We ran r²SCAN+rVV10 on AgScSnSe4 (#74) and found that its CIE 1976 lightness is 63, its CIE a* is -3, its b* is 0.00 and its chroma C* is 3.
When YAg2Al2 (#139) is calculated with r²SCAN, the CIE 1976 lightness is 76, the CIE a* is 9, the b* is 15 and the chroma C* is 17.
When NbCoZn (#189) is calculated with r²SCAN, the CIE 1976 lightness is 82, the CIE a* is 1, the b* is 1 and the chroma C* is 1.
We ran r²SCAN+rVV10 on Ta2PdTe5 (#63) and found that its CIE 1976 lightness is 70, its CIE a* is -2, its b* is 0.00 and its chroma C* is 2.
When CaIrSn (#129) is calculated with r²SCAN, the CIE 1976 lightness is 73, the CIE a* is 0.00, the b* is 7 and the chroma C* is 7.
We ran r²SCAN+rVV10 on YTe5 (Cmcm) and found that its CIE 1976 lightness is 75, its CIE a* is 0.00, its b* is 14 and its chroma C* is 14.
When YIn2GeTe4 (#10) is calculated with r²SCAN+rVV10, the CIE 1976 lightness is 76, the CIE a* is 5, the b* is -2 and the chroma C* is 5.
When WPd6Cu5 (#65) is calculated with r²SCAN, the CIE 1976 lightness is 86, the CIE a* is 0.00, the b* is 3 and the chroma C* is 3.